Computed values

Within r²SCAN+rVV10, SbSr (No. 189) (for T = 300 K) is found to have a lattice thermal conductivity along the a axis of 2.6 W/m-K, a lattice thermal conductivity κl in the b direction of 2.6 W/m-K and a κ_lat (c axis) of 3.0 W/m-K.

Within r²SCAN+SOC, holes in ScAl2CON (R-3m) (remark: The undoped crystal's own electrons and holes change the coefficient by 10 μV/K or more up to 10¹⁹ per cm³ at 600 K and up to 10²⁰ at 900 K, and the second set's often at heavier doping and lower temperature too. Those values hang on the gap, and on giving electrons and holes the same relaxation time. r2SCAN usually makes a gap too narrow. HSE06 gives these bands a gap of 1.08 eV) is found to have a thermopower at 900 K for a doping level of 1e+18 cm⁻³ of 156 μV/K, a thermopower at 900 K for a doping level of 1e+19 cm⁻³ of 191 μV/K, a thermopower at 900 K for a doping level of 1e+20 cm⁻³ of 204 μV/K and a thermopower at 900 K for a doping level of 1e+21 cm⁻³ of 45 μV/K.

Hf4CN3 (Pm-3m) was studied in PBEsol+SOC, where its superconducting critical temperature Tc at μ* = 0.10 equals 4.9 K and its superconducting critical temperature Tc at μ* = 0.16 equals 1.8 K.

Within r²SCAN+rVV10, Cs2GeSe4 (C2/m) is found to have a specific heat at constant volume at 298 K of 0.257 kJ/(kg K).

GeS3Si (No. 14) (for T = 600 K) was studied in r²SCAN+rVV10, where its cutoff frequency for 50% of the phonon heat transport in 100 nm grains equals 39 cm⁻¹ and its cutoff frequency for 90% of the phonon heat transport in 100 nm grains equals 390 cm⁻¹.

Within r2SCAN meta-GGA, SrBPO5 (P3121) is found to have a highest linear electro-optical (Pockels) coefficient of 0.36 pm/V, a largest EO figure of merit n³r of 1.60 pm/V and a maximum n³r/ε with ε along the applied field of 0.21 pm/V.

P-type carriers in HgMgO2 (No. 15) was studied in r²SCAN+SOC, where its (S²σ/τ)_max at room temperature equals 18 ×10¹⁰ W/(m K² s), its (S²σ/τ)_max at T = 600 K equals 44 ×10¹⁰ W/(m K² s) and its (S²σ/τ)_max at T = 900 K equals 62 ×10¹⁰ W/(m K² s).

Within r²SCAN and HSE06, BaRuO4 (P21/c) is found to have a clamped-ion dielectric permittivity ε(∞) of 3.49, an ε_ion of 9.27, a refractive index of 1.87, a birefringence δ of 0.103, an electronic zero-frequency reflectivity R(0) of 0.092 and an electronic polarizability of 11.2 Å³ per formula unit.

Within HSE06+SOC, BaSeTe (No. 44) is found to have an intrinsic σ/τ along c at room temperature of 1.9 ×10¹⁸ per Ω m s, an intrinsic σ/τ along c at 600 K of 1.9 ×10¹⁸ per Ω m s and an intrinsic σ/τ along c at 900 K of 1.9 ×10¹⁸ per Ω m s.

Within r2SCAN meta-GGA, F6RhRu (No. 148) (for T = 600 K) is found to have a cutoff frequency for 50% of the phonon heat transport in 100 nm grains of 89 cm⁻¹ and a cutoff frequency for 90% of the phonon heat transport in 100 nm grains of 189 cm⁻¹.

Within r2SCAN meta-GGA, Cu2PTi (No. 141) is found to have an average self-force constant of Ti of 156 N/m, an average self-force constant of Cu of 121 N/m and an average self-force constant of P of 182 N/m.

selenium monosulfide (SeS) (No. 1) was studied in r²SCAN+rVV10 (remark: without LO-TO splitting), where its highest-frequency Γ mode without LO–TO splitting equals 436 cm⁻¹.